DFT results

(104) tetragonal Os4AlSi3 surface (P4/mmm, #123)
functional: PBEsol
workfunction: 5.1 eV

Ca3InO4 (Pm-3m)
functional: r2SCAN
mean atomic volume: 14 Å³/atom

BaPb3Fe2Nb2O12 (Aem2)
functional: r2SCAN+U
density: 7.84 g/cc
E_hull (compound itself excluded from the hull): 15 meV/atom

tetragonal Th2BiTe (P4/mmm, #123)
functional: r2SCAN+rVV10
heat of formation: -1.0 eV atom⁻¹

hexagonal WMo3Se8 (P-6m2, #187)
functional: HSE06+D3
heat of formation: -0.7 eV atom⁻¹

rhombohedral LiVF6 (R-3, #148)
functional: DD-r2SCANH
calculated energy gap: 7.7 eV

hexagonal ZnAl3ZrN5 (P63mc, #186)
functional: HSE06
κph at 300 K along the most thermally conductive direction, from the BTE at the HSE06 level: 39.53 W/(m·K)

Ir2Cu3 (R-3m)
functional: PBEsol
density: 15.03 g/cc
E_hull (compound itself excluded from the hull): 72 meV/atom
total DOS at the Fermi energy: 0.61 per eV per atom

tetragonal B4As3P (P-4m2, #115)
functional: HSE06
total magnetic moment per atom: 0.0 Bohr magnetons per atom

Ti2ReB2 (P4/mbm), (211) surface
functional: r2SCAN
γ_surf: 3.5 J/m²

tetragonal NiSi3P4 (I-42m, #121)
functional: Meep, on r2SCAN with the gap of HSE06
polarization extinction ratio (PER) of the wire grid at 365 nm: 46.2 dB
WGP transmission T (λ = 365 nm): 61 %

rhombohedral SbTe4 (R-3m, #166)
functional: rev-vdW-DF2
mean atomic volume: 32 Å³/atom

orthorhombic ZnBe2O3 (Cmc21, #36), temperature: 300
functional: r2SCAN
lattice thermal conductivity along the most conductive direction at 300 K (BTE, r2SCAN): 34.16 W/(m·K)
direction-averaged phonon thermal conductivity of the isotopically pure crystal at 300 K from the Boltzmann transport equation with r2SCAN: 33.36 W/(m·K)
proportion of heat-carrying phonon scattering due to four-phonon interactions in an r2SCAN BTE calculation at 300 K: 3.5 %
phonon mean free path at 50% cumulative lattice thermal conductivity at 300 K (BTE, r2SCAN): 286.6 nm
phononic thermal conductivity κph parallel to the crystallographic a axis at 300 K from the BTE at the r2SCAN level: 29.23 W/(m·K)
lattice thermal conductivity along the b axis at 300 K (BTE, r2SCAN): 32.89 W/(m·K)

trigonal Mg2Sn(CN2)N2 (P-3m1, #164)
functional: r2SCAN
high-frequency dielectric constant ε∞: 4.75
lowest optical phonon frequency at Γ: 112 cm^-1
maximum zone-center phonon frequency with LO-TO splitting: 2298 cm^-1

(010) monoclinic Ba4PdAs2 surface (Cc, #9)
functional: r2SCAN+rVV10
γ_surf: 0.7 J/m²

monoclinic MgCd2ZnSb4 (P21, #4), temperature: 600, bands: hse06, carriers: electrons, doping: 19
functional: perturbation theory (r2SCAN)
high-frequency dielectric constant used as input to AMSET: 18.5

triclinic Na3Li2Cu3Ti4O12 (P-1, #2)
functional: r2SCAN+U
shear modulus: 54 GPa
E: 141 GPa

monoclinic Tl4ZrTi2O8 (C2/m, #12)
functional: r2SCANh
remark: without LO-TO splitting
highest Γ-point phonon frequency: 649 cm^-1

monoclinic Zr2Al5Si (C2/m, #12)
functional: r2SCAN
bulk modulus: 114 GPa

TiNb3 (P2/m)
functional: r2SCAN
heat of formation: 0.0 eV atom⁻¹

tetragonal BaSr2GaO4F (I4/mcm, #140)
functional: HSE06
calculated energy gap: 5.7 eV

Y2Te7 (Cmcm)
functional: rev-vdW-DF2
density: 6.48 g/cc
E_hull (compound itself excluded from the hull): 19 meV/atom
total DOS at the Fermi energy: 0.31 per eV per atom

tetragonal HgGaAlSiAs4 (I-4, #82)
functional: r2SCAN
heat of formation: -0.3 eV atom⁻¹

tetragonal Th2CdP2O2 (P-4m2, #115)
functional: r2SCAN
shear modulus: 62 GPa
E: 156 GPa